First-principles data

Al2AgLiS4 (No. 82); vdW-DF-cx; calculated E_gap: 2.8 eV
antiferrodistortive TiSrO3; PBEsol+U+D3(BJ)-ATM; static dielectric constant ε_0: 87 [experiment: static permittivity = 20000 (tetragonal perovskite, 4 K, low-temperature saturation value, quantum paraelectric)]
B7N5P2 (No. 119), P = 10 GPa; PBEsol; lowest zone-centre optic mode frequency (negative when imaginary): 215.0 cm⁻¹; mean phonon thermal conductivity κ_ph at a temperature of 300 K: 233.8 W/(m K); lattice thermal conductivity κ_⊥ (normal to c) at 300 K: 283.7 W/(m K); direction-averaged lattice contribution to the thermal conductivity at 300 K with every element isotopically pure: 264.9 W/(m K)
PtNO2F6 (Cmmm); rVV10 (remark: without LO-TO splitting); ω_max(Γ): 2312 cm⁻¹
InCd2CuS4 (No. 121); HSE06; calculated direct gap E_g,dir: 1.505 eV
RuSrTeO6 (No. 149), P = 10 GPa; HSE06 (remark: without LO-TO splitting); ω_max(Γ): 738 cm⁻¹
Al6CuAg (No. 123); r2SCAN; calculated E_gap: 0.0 eV
TiGe (Immm); PBEsol; lowest zone-centre optic mode frequency (negative when imaginary): -68.78 cm⁻¹
CdLi2SiSe3Te (No. 8); HSE06; calculated E_gap: 2.3 eV
RhPdCuAl (F-43m), +1% biaxial strain in the (111) plane; PBEsol; atomic volume: 13 Å3/atom
Th2NAsO (No. 156), +0.5% biaxial strain parallel to (0001); r2SCAN; lattice parameter along the a axis: 4.079 angstrom; lattice parameter c: 6.965 angstrom; volumetric mass density: 9.416 g/cm^3; average distance from each atom to its closest neighbor: 2.501 angstrom; shortest As–X distance (X in the first shell): 3.037 angstrom; longest As–neighbour distance in the first coordination sphere: 3.596 angstrom
VNi2Zn (P4/mmm); HSE06; θ_D from the mean sound velocity: 476.9 K
GePb3C3Sn (No. 160); PET-OMAD-S (machine-learned potential) (remark: without LO-TO splitting); ω_max(Γ): 591 cm⁻¹
Ir3V (No. 221), with the lattice vectors of TiIr3; PBEsol; electrical resistivity at 300 K: 13 μΩ cm
PtS2 (No. 186), +0.8% biaxial strain parallel to (0001); rev-vdW-DF2; calculated E_gap: 0.6 eV [experiment: unstrained PtS2 (P-3m1): band gap = 0.95 eV]
Ga2In2N3As (No. 156); PBEsol; atomic volume: 16 Å3/atom
K2RbTeF (No. 123); SevenNet-0 (machine-learned potential); C44: 8.51 GPa; ν (Hill average): 0.301; longitudinal wave speed c_L in a polycrystal: 3.357 km/s; isotropic aggregate V_S: 1.790 km/s; θ_D from the mean sound velocity: 189.2 K
Au2Rb2SeS3 (No. 38); r2SCAN; orientationally averaged electronic relative permittivity ε_r,∞: 5.929; zero-frequency electronic refractive index (directional average): 2.435
Na3AuSe2 (R-3c); PET-OMat-S (machine-learned potential); Hill-averaged shear modulus G_H: 11.37 GPa; Young's modulus (Voigt–Reuss–Hill average): 29.33 GPa; C11: 34.20 GPa; C12: 14.68 GPa; C13: 13.38 GPa; C33: 64.63 GPa
SnGe3Si8 (No. 156); TASK; harmonic mean of the directional hole effective masses: 0.222 m_0
Al4La4SeS (No. 12); PBEsol; lowest zone-centre optic mode frequency (negative when imaginary): 85.27 cm⁻¹
SnAg3F7 (No. 8); PBEsol; lowest zone-centre optic mode frequency (negative when imaginary): 24.88 cm⁻¹
RbTlGe2Cl6 (R3); PET-OMAD-S (machine-learned potential) (remark: without LO-TO splitting); ω_max(Γ): 282 cm⁻¹
Ag3Cs3P2 (No. 166); v2-sregTM; harmonic mean of the directional hole effective masses: 1.060 m_0
Mg2Ag2PdSn (Cm); BEEF-vdW (remark: doubtful: it includes the strain energy of another functional's geometry); E_mix (ref. Mg2Pd3Sn and Mg2Ag3Sn, both P-3m1): -8.205 meV per atom
LaLuNb2O8 (I-4); PBEsol (remark: doubtful); harmonic mean of the directional hole effective masses: 1.853 m_0
Ti3Rh (Fm-3m); PBEsol (remark: not the ground state); atomic volume: 15 Å3/atom
VGaFe2 (No. 225), under biaxial strain of -2.25% in the (001) plane, other dimensions fixed; HSE06 (remark: doubtful); calculated direct gap E_g,dir: 1.806 eV
Al3NP2 (No. 115), uniaxial strain ε = +3% along [001]; PBEsol; total energy per atom referenced to zero strain: 3.485 meV per atom; tension-positive uniaxial stress: 2.390 GPa
AlGaN2 (No. 12); LDA; atomic volume: 10 Å3/atom
CoB (No. 187), with the lattice vectors of RuB; LDA; DOS near E_F (about ±0.2 eV): 0.766 states/eV per atom; ⟨v_F⟩: 2.504 10⁵ m/s; maximum site-projected spin moment: 0.000 Bohr magnetons
AgK4Cl5 (No. 166); HSE06; atomic volume: 29 Å3/atom